First-principles data

InGaZnO4 in the R3m structure with 11.1% Sn occupancy of the In positions (dopant density 1.4×10²¹ cm⁻³) (Ga and Zn ordered into separate layers, periodic impurities in the neutral charge state, lattice vectors from r2SCAN before doping, SOC off) was studied in HSE06 on r2SCAN geometries (remark: this method missed its lab check), where its calculated change in E_g on adding as many electrons to the undoped host in jellium equals -0.130 eV, its upward shift of the absorption onset energy (pristine host, same electron density, uniform neutralising background) equals 1.257 eV, its m*_e,opt of the undoped host at matched carrier density with jellium compensation equals 0.443 m₀ and its unscreened free-carrier plasma energy of the undoped crystal with as many electrons and a uniform neutralising background equals 2.06 eV. InP (F-43m) at a substitutional Be doping level of 6.1×10²⁰ cm⁻³ (In-site dopant fraction x = 3.12%) (without spin-orbit coupling, r2SCAN+rVV10 cell size and shape kept as before doping, periodically spaced neutral dopants) was studied in r2SCAN (remark: the same calculation in HSE06 missed its lab check), where its calculated ΔE_g (undoped host, same hole density, jellium background) equals 0.012 eV, its shift of the absorption edge to higher energy in the dopant-free host with the same number of holes in jellium equals 0.336 eV, its optical mass of the pristine host at the same hole density with compensating jellium equals 0.515 m₀ and its unscreened plasmon energy of the undoped host at matched hole density in a homogeneous neutralizing background equals 1.28 eV. ZnO (P63mc) with In on 1.39% of the Zn sites (5.9×10²⁰ cm⁻³) (periodic array of neutral dopants, at the undoped r2SCAN lattice, no spin-orbit coupling) was studied in TASK on r2SCAN geometries (remark: the same calculation in HSE06 missed its lab check), where its calculated change in E_g on adding as many electrons to the undoped host in jellium equals -0.029 eV, its upward shift of the absorption onset energy (pristine host, same electron density, uniform neutralising background) equals 0.857 eV, its m*_e,opt of the undoped host at matched carrier density with jellium compensation equals 0.397 m₀ and its unscreened free-carrier plasma energy of the undoped crystal with as many electrons and a uniform neutralising background equals 1.43 eV. Within LAK on r2SCAN geometries, Te-doped Si (Fd-3m, 3.9×10²⁰ cm⁻³, 0.781 at.% substitutional Te) (neutral dopants in a periodic supercell, undoped r2SCAN lattice parameters, without SOC) (remark: the same calculation in HSE06 missed its lab check) is found to have a calculated change in E_g on adding as many electrons to the undoped host in jellium of -0.004 eV, a m*_e,opt of the undoped host at matched carrier density with jellium compensation of 0.375 m₀ and an unscreened free-carrier plasma energy of the undoped crystal with as many electrons and a uniform neutralising background of 1.69 eV. Within HSE06 on r2SCAN geometries, Ga-doped Ge (Fd-3m, 3.12 at.% substitutional Ga, 1.4×10²¹ cm⁻³) (periodic neutral impurities, r2SCAN lattice of the undoped host, spin-orbit coupling neglected, conduction band minimum taken at the L point) (remark: this method missed its lab check; the band edge that is followed isn't the host's outermost in this method) is found to have a calculated ΔE_g (undoped host, same hole density, jellium background) of -0.017 eV. Within r2SCAN, Si3Ge (space group P-4m2) in which Sb replaces 2.08% of the Ge atoms (2.5×10²⁰ cm⁻³) (chemically ordered alloy, periodic neutral impurities, r2SCAN lattice of the undoped host, spin-orbit coupling neglected) (remark: the same calculation in HSE06 missed its lab check) is found to have a calculated change in E_g on adding as many electrons to the undoped host in jellium of 0.000 eV. the 3C polytype of SiC (F-43m) with arsenic substituting for 6.25% of the silicon at a dopant density of 3.0×10²¹ cm⁻³ (neutral dopants in a periodic supercell, undoped r2SCAN lattice parameters, without SOC) was studied in HSE06 on r2SCAN geometries (remark: this method missed its lab check), where its calculated change in E_g on adding as many electrons to the undoped host in jellium equals -0.108 eV, its m*_e,opt of the undoped host at matched carrier density with jellium compensation equals 0.392 m₀ and its unscreened free-carrier plasma energy of the undoped crystal with as many electrons and a uniform neutralising background equals 3.26 eV. Br-doped SnO2 (P42/mnm, 2.08% of O sites substituted, 1.1×10²¹ cm⁻³) (periodic array of neutral dopants, at the undoped r2SCAN lattice, site symmetry m, no spin-orbit coupling) was studied in r2SCAN (remark: the same calculation in HSE06 missed its lab check; another form is close in energy, and other methods may prefer it), where its calculated change in E_g on adding as many electrons to the undoped host in jellium equals -0.007 eV, its upward shift of the absorption onset energy (pristine host, same electron density, uniform neutralising background) equals 1.483 eV, its m*_e,opt of the undoped host at matched carrier density with jellium compensation equals 0.405 m₀ and its unscreened free-carrier plasma energy of the undoped crystal with as many electrons and a uniform neutralising background equals 1.98 eV. Te-doped Ge (Fd-3m, 8.1×10²⁰ cm⁻³, 1.85 at.% substitutional Te) (periodic neutral impurities, r2SCAN lattice of the undoped host, spin-orbit coupling neglected, conduction band minimum taken at the L point) was studied in r2SCAN (remark: the same calculation in HSE06 missed its lab check; the band edge that is followed isn't the host's outermost in this method), where its calculated change in E_g on adding as many electrons to the undoped host in jellium equals -0.014 eV. SiGe (F-43m) with P on 6.25% of the Si sites (1.5×10²¹ cm⁻³) (ordered alloy, periodic array of neutral dopants, at the undoped r2SCAN lattice, no spin-orbit coupling) was studied in LAK on r2SCAN geometries (remark: the same calculation in HSE06 missed its lab check), where its calculated change in E_g on adding as many electrons to the undoped host in jellium equals -0.008 eV. Within r2SCAN, Cl-doped β-Ga2O3 (C2/m, 1.11% of O sites substituted, 6.3×10²⁰ cm⁻³) (periodic array of neutral dopants, site beside 3 Ga (1 of them tetrahedral), at the undoped r2SCAN lattice, no spin-orbit coupling) (remark: the same calculation in HSE06 missed its lab check) is found to have a calculated change in E_g on adding as many electrons to the undoped host in jellium of -0.008 eV, an upward shift of the absorption onset energy (pristine host, same electron density, uniform neutralising background) of 0.840 eV, a m*_e,opt of the undoped host at matched carrier density with jellium compensation of 0.389 m₀ and an unscreened free-carrier plasma energy of the undoped crystal with as many electrons and a uniform neutralising background of 1.50 eV. ZnO (P63mc) with I on 2.78% of the O sites (1.2×10²¹ cm⁻³) (periodic array of neutral dopants, at the undoped r2SCAN lattice, no spin-orbit coupling) was studied in HSE06 on r2SCAN geometries (remark: this method missed its lab check), where its calculated change in E_g on adding as many electrons to the undoped host in jellium equals -0.136 eV, its upward shift of the absorption onset energy (pristine host, same electron density, uniform neutralising background) equals 1.223 eV, its m*_e,opt of the undoped host at matched carrier density with jellium compensation equals 0.437 m₀ and its unscreened free-carrier plasma energy of the undoped crystal with as many electrons and a uniform neutralising background equals 1.93 eV. Within TASK on r2SCAN geometries, 4H-SiC:Sb (P63mc, 0.781% of Si sites, [Sb] = 3.8×10²⁰ cm⁻³) (periodically repeated neutral dopants, h site coordinated by 4 C, r2SCAN lattice constants of the pristine host, site symmetry 3m, no SOC) (remark: the same calculation in HSE06 missed its lab check; another form is close in energy, and other methods may prefer it) is found to have a calculated change in E_g on adding as many electrons to the undoped host in jellium of -0.010 eV, a m*_e,opt of the undoped host at matched carrier density with jellium compensation of 0.390 m₀ and an unscreened free-carrier plasma energy of the undoped crystal with as many electrons and a uniform neutralising background of 1.16 eV. SiGe (F-43m) at a substitutional P doping level of 8.7×10²⁰ cm⁻³ (Si-site dopant fraction x = 3.7%) (chemically ordered alloy, periodic neutral impurities, r2SCAN lattice of the undoped host, spin-orbit coupling neglected) was studied in HSE06 on r2SCAN geometries (remark: this method missed its lab check), where its calculated change in E_g on adding as many electrons to the undoped host in jellium equals -0.036 eV, its m*_e,opt of the undoped host at matched carrier density with jellium compensation equals 0.361 m₀ and its unscreened free-carrier plasma energy of the undoped crystal with as many electrons and a uniform neutralising background equals 1.82 eV. Ge (Fd-3m) with Tl on 0.781% of the Ge sites (3.4×10²⁰ cm⁻³) (periodic array of neutral dopants, at the undoped r2SCAN lattice, no spin-orbit coupling, conduction band edge taken at L) was studied in LAK on r2SCAN geometries (remark: the same calculation in HSE06 missed its lab check), where its calculated ΔE_g (undoped host, same hole density, jellium background) equals 0.002 eV, its shift of the absorption edge to higher energy in the dopant-free host with the same number of holes in jellium equals 0.408 eV, its optical mass of the pristine host at the same hole density with compensating jellium equals 0.279 m₀ and its unscreened plasmon energy of the undoped host at matched hole density in a homogeneous neutralizing background equals 1.30 eV. Ta-doped SnO2 (P42/mnm, 4.17% of Sn sites substituted, 1.1×10²¹ cm⁻³) (neutral dopants in a periodic supercell, undoped r2SCAN lattice parameters, without SOC) was studied in TASK on r2SCAN geometries (remark: the same calculation in HSE06 missed its lab check), where its calculated change in E_g on adding as many electrons to the undoped host in jellium equals -0.021 eV, its upward shift of the absorption onset energy (pristine host, same electron density, uniform neutralising background) equals 1.390 eV, its m*_e,opt of the undoped host at matched carrier density with jellium compensation equals 0.412 m₀ and its unscreened free-carrier plasma energy of the undoped crystal with as many electrons and a uniform neutralising background equals 1.96 eV.